Computed values

hydroxylated α-Al2O3(0001), with 15.3 bridging OH per nm², C atom (in a molecule with no bond to the surface; bonded to 2 H, N and C) of intact adsorbed BuNH2, coverage 0.73 per nm² by r2SCAN ΔSCF on r2SCAN+rVV10 geometries (remark: not checked against measurements) -> core-level C 1s binding-energy shift (relative to C bonded to 2 H, N and C in gaseous BuNH2) -0.89 eV, initial-state part of the C 1s shift (relative to C bonded to 2 H, N and C in gaseous BuNH2) 0.03 eV, final-state (screening) part of the C 1s shift (relative to C bonded to 2 H, N and C in gaseous BuNH2) -0.92 eV
bare W(110), C atom (bonded to H, 2 C and Mo; C-C 1.39 to 1.42 Å, C-Mo 2.42 Å; one of 5 alike) of intact adsorbed Mo(C6H6)2, coverage 0.88 per nm² by RPBE ΔSCF on r2SCAN+rVV10 geometries (remark: not checked against measurements; partly dissociated, with a bond stretched by over 18%; a charge-transfer final state, so the main line may lie higher) -> core-level C 1s binding-energy shift (relative to C bonded to H, 2 C and Mo in gaseous Mo(C6H6)2, after adding the adsorbate-free surface's work function) -0.21 eV
amorphous SiO2 with 2.1 OSiMe3 and 2.1 OH per nm², C atom (in C3H6O; bonded to 3 H and C; one of 2 alike) of reacted acetone (turned into C4H9O (with CH3 from the slab, on Si)), coverage 0.69 per nm² by HSE06 ΔSCF on r2SCAN+rVV10 geometries (remark: not checked against measurements; one small patch, and a learned potential made the glass; the surface is metastable, as it has a lower form; other products may be lower) -> C 1s binding energy shift vs. C bonded to 3 H and C in gas-phase propan-2-one -1.73 eV
bare (111)-oriented copper surface, C atom (bonded to 2 H and 2 C; one of 2 alike) of intact adsorbed BuPO3H2, coverage 0.67 × 10¹⁴ cm⁻² by r2SCAN ΔSCF on r2SCAN+rVV10 geometries (remark: not checked against measurements) -> core-level C 1s binding-energy shift (relative to C bonded to 2 H and 2 C in gaseous BuPO3H2, a mean over 2 such atoms, after adding the adsorbate-free surface's work function) -1.20 eV, initial-state part of the C 1s shift (relative to C bonded to 2 H and 2 C in gaseous BuPO3H2, a mean over 2 such atoms, after adding the adsorbate-free surface's work function) 0.55 eV, final-state (screening) part of the C 1s shift (relative to C bonded to 2 H and 2 C in gaseous BuPO3H2, a mean over 2 such atoms, after adding the adsorbate-free surface's work function) -1.75 eV
bare (110) face of RuAl, C atom (in C14H17Ru; bonded to H, 2 C and Ru; one of 4 alike) of reacted Ru(EtCp)2 (split into C14H17Ru (on Al and Ru) and H (on Ru)), coverage 1.00 × 10¹⁴ cm⁻² by RPBE ΔSCF on r2SCAN+rVV10 geometries (remark: not checked against measurements; other products may be lower) -> core-level C 1s binding-energy shift (relative to C bonded to H, 2 C and Ru in gaseous Ru(EtCp)2, a weighted mean over 8 such atoms, after adding the adsorbate-free surface's work function) -1.04 eV
clean cubic TaN(100) in a distorted geometry, C atom (bonded to 2 O, and to N and 2 Ta of the surface) of intact adsorbed CO2, coverage 0.65 × 10¹⁴ cm⁻² by PBEsol ΔSCF on r2SCAN+rVV10 geometries (remark: not checked against measurements; the thin slab distorts; the surface is metastable, as it has a lower form; the slab is probably too thin, so it may be 0.4 eV off; a bond of the surface opens) -> work-function-corrected C 1s binding energy shift vs. C with 2 bonded O neighbours in CO₂ vapour (Φ of the adsorbate-free surface added) -6.82 eV
bare (010)-oriented β-Ga₂O₃ surface, C atom (in C2H5; bonded to 2 H and C, and to Ga of the surface) of reacted GaEt3 (split into C4H10Ga (on O) and C2H5 (on Ga)), coverage 0.73 × 10¹⁴ cm⁻² by HSE06 ΔSCF on r2SCAN+rVV10 geometries (remark: not checked against measurements; the surface is metastable, as it has a lower form; other products may be lower) -> core-level C 1s binding-energy shift relative to C bonded to 2 H, C and Ga in gaseous GaEt3 -0.12 eV
4H-silicon carbide (P6₃mc, hexagonal), gallium–phosphorus complex (GaSi–PC), 4H polytype, charge 0, on the C site with 4 Si at 1.89 Å and the Si site with 4 C at 1.89 to 1.90 Å, atom: C with 3 Si at 1.84 to 1.85 Å and 1 Ga at 1.97 Å, 2.0 Å from the defect by r2SCAN ΔSCF (remark: such values missed their lab check) -> carbon 1s core-electron binding energy minus its value at the same site in the defect-free lattice -0.50 eV, C 1s core-level binding energy shift relative to the average over C sites in the perfect crystal -0.47 eV, initial-state contribution to the C 1s core-level shift relative to the same site in the perfect crystal -0.41 eV, final-state relaxation contribution to the C 1s BE shift from the perfect-lattice value at the same site -0.09 eV
bare wurtzite ZnO(10-10), C atom (bonded to 3 H and O) of intact adsorbed MeOH, coverage 0.75 per nm² by HSE06 ΔSCF on r2SCAN+rVV10 geometries (remark: not checked against measurements) -> C 1s XPS chemical shift from C bound to 3 H and one O in gaseous methanol -0.63 eV
hydroxylated anatase TiO2(001), with 4.7 terminal OH per nm², C atom (in C4H11O3Ti; bonded to 3 H and C; one of 2 alike) of the adsorbed product of the step O-Ti(OEt)3* + H2O → O-Ti(OH)(OEt)2* + EtOH (earlier: Ti(OEt)4 monomer binds at O-H and loses OEt as EtOH), coverage 0.78 per nm² by PBEsol ΔSCF on r2SCAN+rVV10 geometries (remark: not checked against measurements; the real surface's full reconstruction is left out; the product may have lower forms) -> core-level C 1s binding-energy shift (relative to C bonded to 3 H and C in gaseous Ti(OEt)4) -0.46 eV
fluorinated (1̄11) facet of m-HfO₂ (θ_F = 18.3 nm⁻²), C atom (bonded to H, C and 2 Co) of intact adsorbed dicobalt hexacarbonyl tert-butylacetylene, coverage 0.76 × 10¹⁴ cm⁻² by r2SCAN ΔSCF on r2SCAN+rVV10 geometries (remark: not checked against measurements; the surface is metastable, as it has a lower form; a bond of the surface opens; less sure, as electrons probably drifted into a level that the hole pulls down) -> core-level C 1s binding-energy shift (relative to C bonded to H, C and 2 Co in gaseous CCTBA) 0.12 eV, final-state (screening) part of the C 1s shift (relative to C bonded to H, C and 2 Co in gaseous CCTBA) -0.74 eV
bare (0001)-oriented ruthenium surface, C atom (bonded to H, 2 C and Pt) of intact adsorbed Pt(MeCp)Me3, coverage 0.99 × 10¹⁴ cm⁻² by r2SCAN ΔSCF on r2SCAN+rVV10 geometries (remark: not checked against measurements; partly dissociated, with a bond stretched by over 18%; at best metastable, as a reacted form is lower) -> core-level C 1s binding-energy shift (relative to C bonded to H, 2 C and Pt in gaseous Pt(MeCp)Me3, 1.41, 1.43 and 2.33 Å from its heavy neighbours, after adding the adsorbate-free surface's work function) -1.40 eV, initial-state part of the C 1s shift (relative to C bonded to H, 2 C and Pt in gaseous Pt(MeCp)Me3, 1.41, 1.43 and 2.33 Å from its heavy neighbours, after adding the adsorbate-free surface's work function) 0.91 eV, final-state (screening) part of the C 1s shift (relative to C bonded to H, 2 C and Pt in gaseous Pt(MeCp)Me3, 1.41, 1.43 and 2.33 Å from its heavy neighbours, after adding the adsorbate-free surface's work function) -2.31 eV
bare m-ZrO₂(1̄11) surface, C atom (bonded to 2 H, N and C; one of 4 alike) of intact adsorbed SiH2(NEt2)2, coverage 0.75 × 10¹⁴ cm⁻² by HSE06 ΔSCF on r2SCAN+rVV10 geometries (remark: not checked against measurements) -> C 1s binding energy shift relative to gas-phase SiH2[N(C2H5)2]2 (C bonded to 2 H, N and C) -0.60 eV
silicon (100) surface in the 2×1 reconstruction with one fluorine atom bonded to each dimer atom, C atom (in C8H24N4Zr; bonded to 3 H and N; one of 8 alike) of reacted Zr(NMe2)4 (split into C4H12F2N2Zr (with F2 from the slab, with no bond to the surface) and 2 × C2H6N (on Si)), coverage 0.85 × 10¹⁴ cm⁻² by HSE06 ΔSCF on r2SCAN+rVV10 geometries (remark: not checked against measurements; other products may be lower) -> C 1s XPS binding-energy shift referenced to the 8-atom mean for C bonded to 3 H and N in gaseous Zr[N(CH3)2]4 0.11 eV
(2×2)-O_fcc/Ir(111) at θ_O = 0.25, C atom (bonded to H and 2 C; one of 4 alike) of intact adsorbed benzotriazole, coverage 0.98 × 10¹⁴ cm⁻² by PBEsol ΔSCF on r2SCAN+rVV10 geometries (remark: not checked against measurements; a charge-transfer final state, so the main line may lie higher) -> core-level C 1s binding-energy shift (relative to C bonded to H and 2 C in gaseous benzotriazole, a mean over 4 such atoms, after adding the adsorbate-free surface's work function) -0.52 eV
bare (111) surface of cubic bixbyite In₂O₃, C atom (bonded to 2 O and C, and to O of the surface) of intact adsorbed acetic acid, coverage 0.56 × 10¹⁴ cm⁻² by r2SCAN ΔSCF on r2SCAN+rVV10 geometries (remark: not checked against measurements; at best metastable, as a reacted form is lower) -> C 1s core-level shift with respect to C bound to 2 O and another C in gaseous AcOH -2.04 eV, initial-state C 1s binding energy shift with respect to C bound to 2 O and another C in gaseous AcOH 0.09 eV, relaxation contribution to the C 1s chemical shift, referenced to carbon bonded to 2 O and one C in the free AcOH molecule -2.13 eV
bare (100) face of TiN, C atom (in C5H5; bonded to H and 2 C, and to Ti of the surface; one of 2 alike) of reacted NiCp2 (split into C5H5Ni (on N) and C5H5 (on Ti)), coverage 0.86 × 10¹⁴ cm⁻² by PBEsol ΔSCF on r2SCAN+rVV10 geometries (remark: not checked against measurements; other products may be lower) -> work-function-corrected C 1s binding energy shift vs. C with 4 bonded H neighbours in CH₄ vapour (Φ of the adsorbate-free surface added) -3.84 eV
SiO2 on the polar faces of 4H-SiC, C atom (bonded to 3 Si at 1.77 to 1.78 Å; 2.1 Å from the defect's centre; 5.9 Å into the 4H-SiC from the interface at the C face (000-1) of 4H-SiC) at a Si vacancy (charge -3; spin moment 1 μB; 3.8 Å into the 4H-SiC from the interface at the C face (000-1) of 4H-SiC) in a stack by PBEsol ΔSCF on HSE06 geometries (remark: atoms' shifts narrowly missed their lab check; one small model of the interface; the mean of any spin-split line) -> EB(C 1s, with defect) − EB(C 1s, same atom without defect) -2.89 eV
bare (0001)-oriented β-Si₃N₄ surface, C atom (in CHO; bonded to H and O, and to N of the surface) of reacted HCOOH (split into OH (on Si) and CHO (on N and Si)), coverage 0.67 × 10¹⁴ cm⁻² by r2SCAN ΔSCF on r2SCAN+rVV10 geometries (remark: not checked against measurements; the surface is metastable, as it has a lower form; other products may be lower; less sure, as electrons probably drifted into a level that the hole pulls down) -> ΔEb(C 1s) relative to the C site with bonds to H and 2 O in an isolated HCOOH molecule -2.06 eV, screening-induced part of the C 1s core-level shift relative to the C bonded to H and 2 O in free HCOOH molecules -3.44 eV
zinc-blende aluminum arsenide (F4̄3m, cubic), carbon–vacancy complex (CAs–VAs), charge +2, atom: C with 4 Al at 1.95 to 2.05 Å, part of the defect by HSE06 ΔSCF on r2SCAN geometries (remark: such values missed their lab check; one k-point can split like atoms by about 0.3 eV) -> ΔEB(C 1s) relative to C_As (q = -1) 1.00 eV
bare (100) face of MgO, C atom (bonded to 3 H and N; one of 4 alike) of intact adsorbed Zr(NEtMe)4, coverage 0.71 × 10¹⁴ cm⁻² by HSE06 ΔSCF on r2SCAN+rVV10 geometries (remark: not checked against measurements) -> C 1s core-level binding-energy shift relative to C bonded to 3 H and N in gaseous Zr(NEtMe)4, averaged over 4 such atoms -0.85 eV
(2×2)-O_fcc/Pt(111) at θ_O = 0.25, C atom (in C9H9O3Ru; bonded to O and Ru, and to Pt of the surface; C-O 1.17 Å, C-Ru 2.00 Å, C-surface Pt 2.04 Å) of the adsorbed product of the step Ru(dmbd)(CO)3 → C9H9O3Ru* + H* (Ru(dmbd)(CO)3 dissociates at a C-H bond of one of the diene's methyls; dmbd = 2,3-dimethylbutadiene), coverage 0.94 × 10¹⁴ cm⁻² by r2SCAN ΔSCF on r2SCAN+rVV10 geometries (remark: not checked against measurements; the program warned about the relaxation's electronic state; the product may have lower forms) -> C 1s core-level shift (CLS), vacuum-referenced by adding the adsorbate-free surface's work function, from the C with bonded neighbors O and Ru in gaseous Ru(dmbd)(CO)₃ -1.01 eV, initial-state part of the C 1s shift (relative to C bonded to O and Ru in gaseous Ru(dmbd)(CO)3, after adding the adsorbate-free surface's work function) 1.62 eV, final-state (screening) part of the C 1s shift (relative to C bonded to O and Ru in gaseous Ru(dmbd)(CO)3, after adding the adsorbate-free surface's work function) -2.63 eV
bare (111)-oriented aluminum surface, C atom (bonded to 2 O, and to Al of the surface) of intact adsorbed CO2, coverage 0.91 × 10¹⁴ cm⁻² by r2SCAN ΔSCF on r2SCAN+rVV10 geometries (remark: not checked against measurements; at best metastable, as a reacted form is lower) -> work-function-corrected C 1s binding energy shift vs. C with 2 bonded O neighbours in CO₂ vapour (Φ of the adsorbate-free surface added) -7.63 eV, initial-state C 1s binding energy shift (vs. C bound to 2 O in gaseous CO₂, work function of the adsorbate-free surface added) -1.43 eV, final-state (FS) term of the C 1s CLS (ref. C bound to 2 O in CO₂ gas, adsorbate-free surface WF added) -6.20 eV
bare (101̄0) face of AlN, C atom (in C4F3; bonded to F and C, and to Al of the surface) of reacted hexafluorobutadiene (split into 3 × F (on Al) and C4F3 (on Al and N)), coverage 1.08 × 10¹⁴ cm⁻² by r2SCAN ΔSCF on r2SCAN+rVV10 geometries (remark: not checked against measurements; other products may be lower) -> C 1s core-level shift with respect to C bound to 2 F and another C in gaseous C₄F₆ -5.84 eV, initial-state C 1s binding energy shift with respect to C bound to 2 F and another C in gaseous C₄F₆ -3.86 eV, relaxation contribution to the C 1s chemical shift, referenced to carbon bonded to 2 F and one C in the free C₄F₆ molecule -1.98 eV
bare Rh(111), C atom (bonded to O and Co; one of 2 alike) of intact adsorbed dicobalt hexacarbonyl tert-butylacetylene, coverage 1.01 per nm² by PBEsol ΔSCF on r2SCAN+rVV10 geometries (remark: not checked against measurements; partly dissociated, with a bond stretched by over 18%; at best metastable, as a reacted form is lower) -> core-level C 1s binding-energy shift (relative to C bonded to O and Co in gaseous CCTBA, a mean over 6 such atoms, after adding the adsorbate-free surface's work function) -2.30 eV
La₂O₃(0001) (hexagonal phase, clean surface), C atom (bonded to 3 H and C; one of 2 alike) of intact adsorbed acetylacetone (enol), coverage 0.83 × 10¹⁴ cm⁻² by HSE06 ΔSCF on r2SCAN+rVV10 geometries (remark: not checked against measurements; at best metastable, as a reacted form is lower; a little less sure, as it converged slowly) -> C 1s binding energy shift referenced to gas-phase 2,4-pentanedione (C bonded to 3 H and C), mean over 2 such atoms -1.58 eV
O-covered Mo(110) (0.50 ML, threefold sites, 2×1), C atom (bonded to 3 H and C; one of 3 alike) of intact adsorbed tBuCOOH, coverage 0.89 × 10¹⁴ cm⁻² by r2SCAN ΔSCF on r2SCAN+rVV10 geometries (remark: not checked against measurements; the hole is probably overscreened in this small cell; a charge-transfer final state, so the main line may lie higher) -> core-level C 1s binding-energy shift (relative to C bonded to 3 H and C in gaseous tBuCOOH, a mean over 3 such atoms, after adding the adsorbate-free surface's work function) 0.11 eV, final-state (screening) part of the C 1s shift (relative to C bonded to 3 H and C in gaseous tBuCOOH, a mean over 3 such atoms, after adding the adsorbate-free surface's work function) -0.88 eV
amorphous Si2N2O with 1.7 NH2, 3.4 OH and 3.4 NH per nm², C atom (in CO; bonded to O, and to N and Si of the surface) of reacted CO (turned into CH2NO (with NH2 from the slab, on Si)), coverage 0.85 per nm² by HSE06 ΔSCF on r2SCAN+rVV10 geometries (remark: not checked against measurements; one small patch, and a learned potential made the glass; the surface is metastable, as it has a lower form; other products may be lower; less sure, as electrons probably drifted into a level that the hole pulls down) -> C 1s binding energy shift relative to C bonded to O in gas-phase CO -3.97 eV
bare CoSi2(111), ending in a Si-Co-Si trilayer, C atom (bonded to 3 C and O) of intact adsorbed tBuOH, coverage 0.91 per nm² by PBEsol ΔSCF on r2SCAN+rVV10 geometries (remark: not checked against measurements) -> core-level C 1s binding-energy shift (relative to C bonded to O and 3 C in gaseous tBuOH, after adding the adsorbate-free surface's work function) -0.13 eV
Si₀.₅Ge₀.₅(100)-(2×1) with the dangling bond of every dimer atom saturated by one Cl, C atom (in C2H5; bonded to 2 H and C, and to Ge of the surface) of reacted ZnEt2 (split into C2H5ClZn (with Cl from the slab, on Cl) and C2H5 (on Ge)), coverage 0.82 × 10¹⁴ cm⁻² by HSE06 ΔSCF on r2SCAN+rVV10 geometries (remark: not checked against measurements; one random arrangement of the alloy; other products may be lower) -> C 1s chemical shift relative to C bonded to 2 H, C and Zn in gas-phase Zn(C2H5)2 0.07 eV
bare NiSi(010), in the setting Pnma, whose b is the shortest axis, C atom (bonded to 3 C and N; C-C 1.52 to 1.53 Å, C-N 1.53 Å) of intact adsorbed SiH2(NHtBu)2, coverage 0.44 per nm² by PBEsol ΔSCF on r2SCAN+rVV10 geometries (remark: not checked against measurements; the thin slab distorts; the surface is metastable, as it has a lower form) -> core-level C 1s binding-energy shift (relative to C bonded to N and 3 C in gaseous SiH2(NHtBu)2, after adding the adsorbate-free surface's work function) -0.12 eV
bare (101̄0) face of GaN, C atom (in C2H5; bonded to 2 H and C, and to Ga of the surface; one of 2 alike) of reacted AlEt3 (split into C2H5Al (on Ga and N) and 2 × C2H5 (on Ga)), coverage 1.01 × 10¹⁴ cm⁻² by HSE06 ΔSCF on r2SCAN+rVV10 geometries (remark: not checked against measurements; other products may be lower) -> C 1s CLS (ref. C bonded to 2 H, C and Al in AlEt3 gas) -0.83 eV